First-principles data

## AlN, (Be_{Al}–V_{N}) defect complex, Cs-symmetric defect, net charge +2
HSE06 at r²SCAN's lattice results
⟨d(Be–N)⟩ (defect Be, 3 neighbors, 72-site cell, 1 k-point): 1.701 Å